Simulation summary

r2SCAN+SOC gives Cd₅SSeTe₃ (space group Cm, monoclinic) a directionally averaged hole effective mass (harmonic mean) of 0.196 m_0. PET-OMat-S (machine-learned potential) gives a neutral Zr-on-Pt antisite (next to 3 Se and 3 Te) in ZrPt2Se4Te2 (space group P3m1) (36-atom cell, from the pure elements) (remark: doubtful: it includes the strain energy of another functional's geometry) a formation enthalpy of -1.20 eV.